{"compound": "periclase (magnesia)", "system": "Mg-site Pt, charge +2, atom: Mg with 6 O at 2.05 to 2.14 Å, 3.0 Å from the defect", "method": "r2SCAN", "Bader charge of Mg (ground state) [e]": 1.67, "change in the Bader charge of Mg (from the perfect crystal) [e]": 0.00}
{"compound": "low quartz (silicon dioxide)", "system": "pair made of Si-site Zr and O-site S, charge +1, spin 1/2, about C1 symmetry, nucleus: O with 1 Si at 1.61 Å and 1 Zr at 1.94 Å, 2.82 Å from the atom with the most spin", "method": "HSE06", "net p spin on the atom (in its PAW sphere) [electrons]": 0.025}
{"compound": "cubic zinc(II) selenide", "system": "pair made of a Se vacancy and Se-site N, charge -1, Cs symmetry, local vibrational mode: the 3rd highest of 4, mainly a stretch of Zn-N", "method": "r2SCAN", "remark": "the structure may be metastable in r2SCAN", "share of the mode's kinetic energy (on the defect's N)": 0.91, "share of the mode's kinetic energy (on a Zn 1.99 Å from the defect's N)": 0.06, "angle of the motion from a ⟨111⟩ direction (for the defect's N) [degrees]": 11}
{"compound": "Pt2Al3", "space_group": "P-3m1, trigonal", "system": "freestanding [0001]-oriented nanowire, 0.44 nm in diameter,, 5-atom Al3Pt2 repeat unit, axial transport at 300 K", "method": "r2SCAN", "remark": "not checked against measurements", "ballistic conductance (Fermi level shifted by -0.2 eV) [G₀]": 1.92, "ballistic conductance (Fermi level shifted by -0.1 eV) [G₀]": 1.19, "ballistic conductance (Fermi level shifted by +0.1 eV) [G₀]": 1.01, "ballistic conductance (Fermi level shifted by +0.2 eV) [G₀]": 1.36}
{"compound": "Si(100)-(2×1), with one H on each dimer atom", "system": "band of the bend of CH bonded to two C (mixed with the C-C stretch of CH bonded to two C; the 3rd highest in wavenumber of 7 such; 2 modes per cell) at the reacting site after the step Si-H* + CoCp2 → Si-C5H5* + CoH(C5H5), 1.2 nm² cell", "method": "r2SCAN+rVV10", "remark": "not checked against measurements; the product may have lower forms", "infrared intensity (per cell, field normal to the surface) [km/mol]": 2.3}
{"compound": "a-In-Zn-O (cation ratio In:Zn = 2:1)", "system": "O atom (bonded to 3 In and 1 Zn at 1.97 to 2.23 Å), quenched, defect-free, sample ID 3", "method": "HSE06 on r2SCAN geometries", "remark": "such values missed their lab check; a learned potential made the glass; the sign means little, as η is near 1", "quadrupole coupling C_Q of ¹⁷O [MHz]": 2.38}
{"compound": "Mg substituted for one N atom 0.8 Å below the N-terminated ε-TaN(10-11) surface", "system": "off-site relaxation of Mg", "method": "BEEF-vdW on rescaled rev-vdW-DF2 geometries", "remark": "the same calculation in rev-vdW-DF2 missed its lab check on pure metals", "substitution energy (Mg taken from solid Mg, N returned to gaseous NH3 minus 3/2 H2) [eV]": 1.17}
{"compound": "a-In-Zn-O (cation ratio In:Zn = 1:5)", "system": "Zn atom (bonded to 4 O; 3.52 Å from the defect) at an O vacancy with one H 2.7 Å away (charge -1; as H on metal; the missing O was bonded to 4 Zn; the metals nearest to the vacant site are Zn at 1.6 Å, Zn at 1.7 Å, Zn at 1.7 Å, Zn at 2.8 Å and Zn at 3.1 Å)", "method": "r2SCAN", "remark": "such values missed their lab check; a learned potential made the glass; metals trap two of the electrons, and in HSE06 such forms are almost never as stable as charge +1", "quadrupole coupling C_Q of ⁶⁷Zn [MHz]": 16.9, "field-gradient asymmetry η": 0.46}
{"compound": "the gas-phase protolysis TaH2(NH2)Cp2 + NH3 → TaH(NH2)2Cp2 + H2", "method": "r2SCAN-D4//ωB97X-D3(BJ)", "remark": "the same calculation in ωB97M-V missed its lab check on transition metals' reaction enthalpies", "reaction enthalpy at 298 K [kJ/mol]": 7.5}
{"compound": "an O vacancy near the interface of HfO2/SiO2 on Si(110)", "system": "0.1 Å into the amorphous HfO2 from interface 2, the first interface of SiO2 with HfO2, total charge +1, reaction: H in the O vacancy → the vacancy + H on a nearby anion", "method": "r2SCAN + transition-state theory with a kT/h prefactor", "remark": "one path at one site in one model; an end point may not be fully relaxed; the path dips below its end; not checked against measurements", "log10 of the zero-point-corrected reverse rate per second (at 125 °C)": 1.6, "log10 of the zero-point-corrected reverse rate per second (at 400 °C)": 6.4}
{"compound": "a single Ru adatom at a B step (with a triangular microfacet) of Ag(111)", "method": "r2SCAN+rVV10", "remark": "the adatom is metastable, as it's lower once it enters or rearranges the surface", "distance to the nearest Ag atom (at the step's foot) [Å]": 2.67, "Bader charge (at the step's foot) [e]": 0.14, "magnitude of its Hirshfeld spin moment (at the step's foot) [μB]": 2.64}
{"compound": "HfZrO4 (HZO)", "space_group": "Pc, monoclinic", "system": "Hf-site Pt, polar orthorhombic phase, Hf and Zr in alternate (001) planes, charge -1, spin 1/2, about C1 symmetry, nucleus: O with 2 Zr at 1.99 to 2.09 Å and 1 Pt at 2.20 Å, 2.2 Å from the atom with the most spin", "method": "PBEsol on HSE06 geometries", "isotropic ¹⁷O hyperfine coupling a [MHz]": -83.4, "axial ¹⁷O hyperfine coupling b (A∥ = a + 2b) [MHz]": -31.8, "quadrupole coupling eQVzz/h of ¹⁷O [MHz]": -4.32, "net spin on the atom (in its Voronoi cell) [electrons]": 0.205}
{"compound": "adjacent substitutional niobium (on the tungsten site) and oxygen (on the selenium site) in free-standing monolayer 2H-WSe2", "method": "HSE06", "remark": "such sites, shapes and spins missed their lab check", "distance from the Nb atom to its nearest neighbour, O (charge 0) [Å]": 2.04, "Bader charge of the Nb atom (charge 0) [e]": 1.67, "distance from the O atom to its nearest neighbour, Nb (charge 0) [Å]": 2.04, "Bader charge of the O atom (charge 0) [e]": -1.18, "net spin moment (charge -1) [μB]": 0.0, "distance from the Nb atom to its nearest neighbour, O (charge -1) [Å]": 2.09}
{"compound": "zinc-blende SiGe", "system": "Si-site Cu, ordered alloy, total magnetic moment 1 μB for q = -2 and 0 μB for q = -3", "method": "HISS", "remark": "this method missed its lab check", "transition level above valence band (-2/-3) [eV]": 1.22, "transition level below conduction band (-2/-3) [eV]": 0.13}
{"compound": "gas-phase formation of IrH2F4 and AlH2F from IrHF5 and AlH3 via ligand exchange", "method": "transition-state theory with Eckart tunneling on PBE0-D3(BJ)//ωB97X-D3(BJ)", "remark": "not checked against measurements; in ωB97M-V at 300 °C it's limited by collisions, so only an upper bound; needs a change of spin, so may be far slower; overstated, as the saddle lies below the reactants; a path in another spin may be far faster; strong spin-orbit coupling is left out", "log10 of the rate constant in cm³ molecule⁻¹ s⁻¹ (100 °C, quartet path, high-pressure limit)": -9.4, "log10 of the rate constant in cm³ molecule⁻¹ s⁻¹ (200 °C, quartet path, high-pressure limit)": -9.3, "log10 of the rate constant in cm³ molecule⁻¹ s⁻¹ (300 °C, quartet path, high-pressure limit)": -9.3, "log10 of the rate constant in cm³ molecule⁻¹ s⁻¹ (400 °C, quartet path, high-pressure limit)": -9.2}
{"compound": "(Ca, Nb)-codoped w-GaN with Ca on 25% and Nb on 12.5% of cation sites", "system": "zero pressure, one Ga30Ca12Nb6N48 SQS", "method": "r2SCAN", "remark": "not checked against measurements", "static permittivity perpendicular to c (at fixed strain)": 12.57, "static permittivity along c (at fixed strain)": 16.09}
{"compound": "Ni(CH2CHCH2)Cp adsorbed on Al-terminated Ni2Al3(10-11)", "method": "r2SCAN+rVV10//rev-vdW-DF2", "remark": "the same calculation in rev-vdW-DF2 missed its lab check on binding energies", "harmonic free energy of adsorption at 10 Pa (200 °C) [eV]": 0.03, "harmonic free energy of adsorption at 10 Pa (300 °C) [eV]": 0.31, "harmonic free energy of adsorption at 10 Pa (400 °C) [eV]": 0.58}
{"compound": "vitreous GeSe2", "system": "reaction Se-Se + CH3OH → Se-OCH3 + H-Se of one molecule with one Se-Se bond, at one 2.31 Å bond picked for a low product, with the attacked Se bonded to 1 Se and 1 Ge, and the leaving Se to 1 Se and 1 Ge at an angle of 108° to the bond", "method": "PBE0-D3(BJ) on r2SCAN+rVV10 geometries", "remark": "a learned potential made the glass; the highest of 2 saddles", "theoretical gap of the cell at Γ (at the transition state) [eV]": 1.71}
{"compound": "HfB2", "space_group": "P6/mmm", "system": "Fe on B's site", "method": "optB86b-vdW on r2SCAN geometries", "remark": "not checked against measurements; may not be converged with the cell's size", "solution energy (against bulk Fe and bulk B) [eV]": 3.93}
{"compound": "(111)-stacked superlattice of MgO and ZnO, both in the sodium chloride structure", "system": "period of 1 + 1 cation planes, relaxed to zero stress, R-3m, pseudocubic frame with a ≤ b ≤ c", "method": "LDA", "remark": "not checked against measurements", "lattice constant a [Å]": 4.189, "lattice constant b [Å]": 4.189, "lattice constant c [Å]": 4.189, "volume per formula unit [Å³]": 18.38, "largest deviation of a cell angle from 90° [degrees]": 0.3}
{"compound": "an NbOI2-type monolayer of TiOBr2", "system": "relaxed from a polar start", "method": "PBEsol", "remark": "not checked against measurements", "valence band maximum relative to the vacuum above [eV]": -6.673, "conduction band minimum relative to the vacuum above [eV]": -5.393}
{"compound": "OH⁻ attack on SiH(SiH3)(OH)-H (a cluster representing silicon) with Si–H cleavage in water", "system": "plus 3 explicit H2O, etchant conc. 1 M, proceeding associatively on a path other than the lowest found", "method": "PBE0-D3(BJ)/SMD//B3LYP-D4", "remark": "this method missed its lab check", "Gibbs energy barrier at 25 °C (largest rise from the reactants or any minimum reached first) [kJ/mol]": 53.6}
{"compound": "amorphous In-Ga-Zn-O (In:Ga:Zn = 5:1:6)", "system": "Ga atom (with a share of the trapped electrons; neighbours O at 1.84, 1.86 and 1.94 Å; nearest metal Zn at 2.65 Å; 1.41 Å from the defect) at an O vacancy (charge 0; the missing O was bonded to 1 In, 1 Ga and 2 Zn; nearest metals Ga at 1.4 Å, Zn at 1.6 Å, Zn at 1.7 Å, In at 2.7 Å and Zn at 3.3 Å)", "method": "LAK on r2SCAN geometries", "remark": "such values missed their lab check; a learned potential made the glass", "quadrupole coupling C_Q of ⁷¹Ga [MHz]": 11.9, "field-gradient asymmetry η": 0.61}
{"compound": "Li/Hf co-doped rocksalt AlN with 4.17% Li and 8.33% Hf on the cation sites", "system": "zero pressure, one Al42Hf4Li2N48 SQS", "method": "HSE06 on r2SCAN+rVV10 geometries", "remark": "not checked against measurements", "highest filled level relative to the wurtzite phase's (aligned at the anions) [eV]": 0.16, "lowest empty level relative to the wurtzite phase's (aligned at the anions) [eV]": -0.95}
{"compound": "argutite (germania)", "system": "Ge-site Cu, net magnetization 3 μB (q = 0), 2 μB (q = -1)", "method": "DD-r2SCAN", "transition level above valence band (0/-1) [eV]": 1.02, "transition level below conduction band (0/-1) [eV]": 3.98}
{"compound": "Hf–O bond cleavage in Hf(OH)3-OHf(OH)3 (a cluster model of HfO2) by H3PO4 in aqueous solution", "system": "no additional explicit waters, 1 M etchant, path with the incoming group binding the metal first", "method": "ωB97M-V/C-PCM//B3LYP-D4", "remark": "this method missed its lab check; the change with temperature is unreliable; the metal has fewer neighbors than in many solids, so may react far more easily than its film; the metal may hold too few waters; ωB97M-V's barriers on metals are below measured ones; forms with a further bridge, which can be much lower, were left out", "log10 of the Eyring rate per bond in s⁻¹ (80 °C, 1 mol/L of etchant)": 0.5, "log10 of the Eyring rate per bond in s⁻¹ (160 °C, 1 mol/L of etchant)": 2.8}
{"compound": "AlH3(N(CH3)3) adsorbed on Al-terminated γ-TiAl(110) precovered with 17.5 Al per nm²", "system": "simulation cell of 1.37 nm² in the surface plane", "method": "RPBE//rev-vdW-DF2", "remark": "the same calculation in rev-vdW-DF2 missed its lab check on clean surfaces", "adsorption energy (negative if bound) [eV]": -0.52, "change in adsorption energy from the clean surface (positive if weaker) [eV]": 0.51}
{"compound": "ZrO2:Al (Pca2₁, 12.5% cation-site substitution, 3.12% of O sites vacant for charge balance)", "system": "εxx = εyy = 0% referred to the polar phase's (001) plane, this phase's own lowest-energy orientation, one SQS realization, Zr28Al4O62", "method": "r2SCAN+rVV10", "remark": "the best-oriented polar phase is strongly distorted", "volume per cation site [Å³]": 33.19, "mean in-plane stress (positive if tensile) [GPa]": -1.5}
{"compound": "SiO2/Si3N4 stack", "system": "Si atom (bonded to 4 N at 1.65 to 1.80 Å; 2.8 Å from the defect's centre; 3.4 Å into the amorphous Si3N4 from the interface) at interstitial O (charge -2; 3.2 Å into the amorphous Si3N4 from the interface) in a stack", "method": "HSE06 ΔSCF", "remark": "atoms' shifts narrowly missed their lab check; one small model of the interface; not converged with the cell's size; the frozen core made Si's shifts 12% too large in test molecules", "core-level Si 2p binding-energy shift (relative to the mean line inside the amorphous Si3N4 without the defect) [eV]": -1.41}
{"compound": "amorphous Ga-Zn oxide (Ga:Zn = 2:1)", "system": "O atom (neighbours Ga at 1.92 Å (which has 4 O), Zn at 1.94 Å (4 O), Zn at 2.00 Å (4 O), Zn at 2.16 Å (4 O)), defect-free, quenched sample 4, 1 eV broadening, energy scale calibrated to ZnO's measured peak", "method": "LAK with a full core hole on r2SCAN geometries", "remark": "not checked against measurements; a learned potential made the glass", "peak cross-section of the O K-edge absorption (1st of 4 peaks) [Mb]": 1.18, "peak cross-section of the O K-edge absorption (2nd of 4 peaks) [Mb]": 0.70, "peak cross-section of the O K-edge absorption (3rd of 4 peaks) [Mb]": 0.54, "peak cross-section of the O K-edge absorption (4th of 4 peaks) [Mb]": 0.47}
{"compound": "monoclinic hafnia", "system": "pair made of Hf-site W and Hf-site Si, charge 0, spin 1, about C1 symmetry, nucleus: Hf with 7 O at 2.03 to 2.30 Å, 3.32 Å from the atom with the most spin", "method": "PBEsol on HSE06 geometries", "net spin on the atom (in its Voronoi cell) [electrons]": 0.007}
{"compound": "vacant O site near the boundary between non-crystalline SiO2 and non-crystalline InGaZnO4", "system": "0.8 Å into the amorphous InGaZnO4 from interface 1, total charge +2, reaction: among the atoms of H in the O vacancy + H on a nearby anion, a step that breaks Zn-O, Zn-O, O-H and Si-H and forms Ga-O, Zn-O, Zn-O, O-H and Si-H", "method": "HSE06 + transition-state theory with a kT/h prefactor", "remark": "one path at one site in one model; a more direct path may be much lower; may include a change elsewhere in the stack; only one step of a longer route, starting from an intermediate; the reactants have a lower arrangement; not checked against measurements", "log10 of the zero-point-corrected forward rate per second (at 125 °C)": 1.5, "log10 of the zero-point-corrected forward rate per second (at 400 °C)": 6.4}